{"compound": "NaVCl6", "space_group": "C2/c", "method": "r²SCAN+rVV10", "energy relative to competing phases [meV per atom]": 39}
{"compound": "Hf3 Ni2 Ti1", "space_group": "No. 227", "method": "DFT (r2SCAN)", "density [g/cm³]": 11.43, "energy relative to competing phases [meV per atom]": 44, "cohesive energy (E_coh) [eV/atom]": 5.81, "DOS at E_F [per eV per atom]": 0.80}
{"compound": "coloradoite (HgTe)", "system": "temperature: 300", "method": "hybrid DFT (HSE06)", "relative contribution of four-phonon processes to the scattering of heat-carrying modes at 300 K, from the Boltzmann transport equation with HSE06 [%]": 60.6, "phonon mean free path at 50% cumulative lattice thermal conductivity at 300 K (BTE, HSE06) [nm]": 130.2}
{"compound": "C2 Mo1 Zr1", "space_group": "No. 160", "method": "DFT (r2SCAN)", "V/N [Å³ per atom]": 11.6}
{"compound": "La1 O2 Te1 Y1", "space_group": "No. 107", "method": "DFT (r2SCAN)", "bulk modulus B_0 [GPa]": 78}
{"compound": "B2 Ir2 Rb1", "space_group": "No. 139", "method": "DFT (r2SCAN)", "density [g/cm³]": 8.44, "energy relative to competing phases [meV per atom]": -61, "cohesive energy (E_coh) [eV/atom]": 5.79, "DOS at E_F [per eV per atom]": 0.23}
{"compound": "Hf3 N12 Sc8 Ta1", "space_group": "No. 194", "method": "DFT (r2SCAN)", "bulk modulus B_0 [GPa]": 240}
{"compound": "B2 Be2 O5", "space_group": "No. 33", "method": "DFT (r2SCAN)", "modulus of rigidity (G) [GPa]": 163, "elastic modulus [GPa]": 387}
{"compound": "Be4 C3 Si1", "space_group": "No. 115", "method": "DFT (r2SCAN)", "formation energy per atom [eV/atom]": -0.26}
{"compound": "Al2 O3", "space_group": "No. 8", "method": "DFT (r2SCAN)", "high-frequency dielectric constant": 2.82, "lowest zone-centre optical mode frequency [cm⁻¹]": 60, "highest Γ-point phonon frequency including LO–TO splitting [cm⁻¹]": 993, "experimental value": "Al2 O3 (phase not stated): electronic permittivity = 3.1 (from n squared)"}
{"compound": "As1 Cu1 Ge1 Se1", "space_group": "No. 160", "system": "(0001) slab", "method": "DFT (r2SCAN)", "surface energy per unit area [J/m^2]": 0.37}
{"compound": "Co1 Ge1 Lu1", "space_group": "No. 189", "method": "DFT (r2SCAN)", "remark": "the magnetic order is undecided", "largest site-resolved magnetic moment [μB]": 1.61, "μ_0M_s [T]": 0.00, "magnitude of the spin polarization at the Fermi level [%]": 0.00, "energy gain of the FM state over the most stable alternative spin configuration [meV per magnetic atom]": -84}
{"compound": "Rb2CN2", "space_group": "Immm", "method": "hybrid DFT (HSE06)", "computed smallest direct gap [eV]": 3.73, "computed fundamental gap including spin–orbit effects [eV]": 3.71}
{"compound": "LaGdCuTiO6", "space_group": "P21/m", "method": "r²SCAN+U, with HSE06's ε∞", "ε(0)": 34.3}
{"compound": "SrIn2SnO6", "space_group": "R3", "method": "hybrid DFT (HSE06)", "V/N [Å³ per atom]": 13.2}
{"compound": "La4 O1", "space_group": "No. 221", "method": "Meep, on r²SCAN+rVV10", "WGP ER (λ = 193 nm) [dB]": 2.8, "transmittance of the wire-grid polariser at a wavelength of 193 nm [%]": 16}